Calculated properties

Q: What does hybrid DFT (HSE06) give for neutral antisite Ga on the Al sublattice (site 2 of 6) in monoclinic ordered Sc₀.₁₂₅Ga₀.₁₂₅Al₀.₇₅N (space group No. 6) (32 atoms per supercell, pure elements as reference) (remark: doubtful: it includes the strain energy of another functional's geometry)?
A: The formation energy E_f is 1.86 eV.

Task: estimate the DFT (PBEsol) result for a neutral Zr interstitial in Sc2ZrAl5 (space group I4/mmm) (32-atom cell, from the pure elements) (remark: doubtful: it relaxed to a cell whose proportions differ from the given one's by over 8%).
Answer: formation energy E_f 2.42 eV

Q: What does DFT (PBEsol) give for a neutral As vacancy in GaAl2As2Sb (space group Imm2) (30-atom cell, from the pure elements)?
A: The formation energy E_f is 3.56 eV.

Task: estimate the hybrid DFT (HSE06) result for the neutral Nb vacancy in tetragonal La₂Nb₂O₅S₂ (space group No. 139) (33 atoms per supercell, pure elements as reference) (remark: doubtful: it includes the strain energy of another functional's geometry).
Answer: formation energy E_f -0.34 eV

Task: estimate the AM05 result for neutral antisite Sb on the Te sublattice (site 1 of 3) in a sheet of ordered Sb₂Se₀.₅Te₂.₅ (20 atoms per supercell, pure elements as reference) (remark: doubtful: it includes the strain energy of another functional's geometry).
Answer: formation energy E_f 0.91 eV

Task: estimate the r²SCAN+rVV10 result for a neutral interstitial O atom in triclinic LaS₄Tl₅ (space group No. 2) (30 atoms per supercell, pure elements as reference).
Answer: formation energy E_f -0.55 eV

Task: estimate the hybrid DFT (HSE06) result for the neutral Ti vacancy (site 3 of 3) in monoclinic HfN₅Ti₃V (space group No. 8) (30 atoms per supercell, pure elements as reference) (remark: doubtful: it includes the strain energy of another functional's geometry).
Answer: formation energy E_f 0.91 eV

Task: estimate the DFT (r2SCAN) result for the neutral Cu vacancy in tetragonal CeCu₂Si₂ (space group No. 139) (25 atoms per supercell, pure elements as reference).
Answer: formation energy E_f 1.19 eV

Q: What does DFT (r2SCAN) give for a neutral interstitial O atom in orthorhombic Ga₆NP₅ (space group No. 21) (24 atoms per supercell, pure elements as reference)?
A: The formation energy E_f is -1.30 eV.

Task: estimate the DFT (LDA) result for a neutral interstitial H atom in triclinic AlAs₂B (space group No. 1) (24 atoms per supercell, pure elements as reference) (remark: doubtful: it includes the strain energy of another functional's geometry).
Answer: formation energy E_f 1.01 eV

Task: estimate the DFT (r2SCAN) result for neutral antisite Sn on the Ag sublattice in tetragonal AgSb₅Sn₄ (space group No. 139) (50 atoms per supercell, pure elements as reference) (remark: doubtful: the cells may differ in a second way, such as a distortion that only some of them made, so their differences needn't come from the stated change).
Answer: formation energy E_f -0.72 eV

Task: estimate the PET-OMat-S (machine-learned potential) result for the neutral Mo vacancy (next to 4 S and 2 Te) in monoclinic ordered MoS₁.₅Te₀.₅ (space group No. 12) (24 atoms per supercell, pure elements as reference) (remark: doubtful: it includes the strain energy of another functional's geometry).
Answer: formation energy E_f 4.73 eV

Task: estimate the DFT (PBEsol) result for a neutral Cd self-interstitial in monoclinic Cd₄Se₅TeZn₂ (space group No. 8) (36 atoms per supercell, pure elements as reference).
Answer: formation energy E_f 1.86 eV

Q: What does mBEEF give for a neutral S vacancy (site 1 of 2) in Cd3S2Te (space group P3m1) (24-atom cell, from the pure elements) (remark: doubtful: it includes the strain energy of another functional's geometry)?
A: The formation energy E_f is 2.81 eV.

Q: What does hybrid DFT (HSE06) give for the neutral Ta vacancy in monoclinic Mo₂Ta₂W₃ (space group No. 12) (28 atoms per supercell, pure elements as reference) (remark: doubtful: it includes the strain energy of another functional's geometry)?
A: The formation energy E_f is 4.27 eV.

Q: What does DFT (PBEsol) give for neutral antisite Nb on the Zr sublattice (site 2 of 2) in monoclinic Hf₂N₈NbZr₅ (space group No. 10) (32 atoms per supercell, pure elements as reference)?
A: The formation energy E_f is 1.54 eV.

Q: What does DFT (r2SCAN) give for the neutral Au vacancy in tetragonal AuBa₂Sr (space group No. 123) (32 atoms per supercell, pure elements as reference) (remark: doubtful)?
A: The formation energy E_f is 1.71 eV.

Q: What does r²SCAN-L give for a neutral Pd-on-Ru antisite in Nb2RuPd5 (space group Pbam) (32-atom cell, from the pure elements) (remark: doubtful: it includes the strain energy of another functional's geometry)?
A: The formation energy E_f is 0.49 eV.

Q: What does MACE-MPA-0+D3(BJ) (machine-learned potential) give for a neutral In vacancy (site 2 of 2) in InAlN2 (space group Pmn21) (32-atom cell, from the pure elements)?
A: The formation energy E_f is 5.61 eV.

Task: estimate the MACE-MPA-0+D3(BJ) (machine-learned potential) result for a neutral S vacancy (site 2 of 5) in Ga8Se3S5 (space group P3m1) (48-atom cell, from the pure elements).
Answer: formation energy E_f 2.94 eV

Task: estimate the PET-OMat-S+D3(BJ) (machine-learned potential) result for a neutral Ge interstitial in Sn3GeO8 (space group Cm) (36-atom cell, from the pure elements) (remark: doubtful: a label or description may not fit the structure that was computed).
Answer: formation energy E_f 0.00 eV

Task: estimate the mBEEF result for a neutral Ca vacancy (site 1 of 2) in KCa2O6I (space group R3) (40-atom cell, from the pure elements) (remark: doubtful: it includes the strain energy of another functional's geometry).
Answer: formation energy E_f 9.46 eV

Q: What does hybrid DFT (HSE06) give for a neutral H interstitial in Ag3GaAl2 (space group Pmmn) (24-atom cell, from the pure elements) (remark: doubtful: it includes the strain energy of another functional's geometry)?
A: The formation energy E_f is 0.93 eV.

Task: estimate the PET-MAD-S 1.6 (machine-learned potential) result for a neutral Nb vacancy in K2NbRuO6 (space group Fm-3m) (40-atom cell, from the pure elements).
Answer: formation energy E_f 10.49 eV